Computed values

When gaseous CF3SF5⁻ (doublet, anion of: trifluoromethylsulfur pentafluoride) is calculated with ωB97X-D3(BJ), the length of the C–F bond is 1.336 angstrom, the S–C distance is 1.924 angstrom, the minimum S-F bond length is 1.670 angstrom and the longest S-F bond is 1.976 angstrom.

We ran ωB97X-D3(BJ) on gaseous Htfac (name: trifluoroacetylacetone (enol)) and found that its length of the C–F bond is 1.343 angstrom, its smallest carbon-carbon bond distance is 1.358 angstrom, its d_max(C–C bond) is 1.526 angstrom, its minimum C-O bond length is 1.237 angstrom, its longest C-O bond is 1.319 angstrom and its length of the O–H bond is 1.006 angstrom.